{"compound": "Mo2Ni", "space_group": "I4/mcm, tetragonal", "system": "ε_biax = +1.6% in the (001) plane", "method": "PET-OMAD-S (machine-learned potential)", "volume per atom [A^3/atom]": 14}
{"compound": "O8Pb3Sb2", "space_group": "C2/m, monoclinic", "system": "ε_biax = -1.5% in the (001) plane", "method": "rev-vdW-DF2", "volume per atom [A^3/atom]": 16}